Simulation summary

We ran one-shot HSE06 on r²SCAN+rVV10 orbitals and geometries on a free-standing HfO₂ slab (parent phase: monoclinic P21/c, orientation: (1̄01), cation layers: 8) (3 O per face in a 35 Å² surface unit cell, each replaced with 2 F) (remark: this method missed its lab check; the k-mesh can miss a band edge) and found that its bulk-referenced ionization potential (average of the two surfaces) is 9.18 eV.
When a free-standing Hf₀.₅Zr₀.₅O₂ slab (parent phase: monoclinic P21/c, orientation: (010), cation layers: 5) (Hf and Zr ordered on alternating planes, unpassivated) is calculated with HSE06 on r²SCAN+rVV10 geometries (remark: this method missed its lab check; it may have no barrier to the lower form; only metastable; the k-mesh can miss a band edge), the IP (bulk VBM, higher-vacuum-level side) is 8.90 eV and the bulk-based ionization potential (IP) of the surface with lower E_vac is 8.73 eV.
We ran r²SCAN+rVV10 on a free-standing (100) slab of cubic (Fm-3m) ZrO₂ with 2 cation layers (no adsorbates, symmetry imposed) (remark: not checked against measurements; keeps its phase only while its symmetry is held; the k-mesh can miss a band edge) and found that its ionisation potential averaged over the two faces is 7.26 eV, its Eea averaged over the two sides is 5.96 eV and its calculated E_gap (counting any surface states) is 1.30 eV.